DFT results

r2SCAN+rVV10 gives a short-circuited Cu(111)/wurtzite Al$_{0.86}$Sc$_{0.14}$N(0001)/Cu(111) capacitor (8 cation planes thick, ordered alloy with zigzag chains of the rarer cation, fcc Cu strained to fit the film, abrupt single-domain model, at the interface that the polarization points toward) (remark: not checked against measurements) an areal density of Al(film)–Cu(electrode) contacts of 29.6 per nm², a shortest Al(film)–Cu(electrode) distance of 2.59 angstrom, an average length of interfacial contacts between Al atoms of the film and Cu atoms of the electrode of 2.77 angstrom, an areal density of Sc(film)–Cu(electrode) contacts of 11.5 per nm², a shortest Sc(film)–Cu(electrode) distance of 2.60 angstrom and an average length of interfacial contacts between Sc atoms of the film and Cu atoms of the electrode of 3.25 angstrom.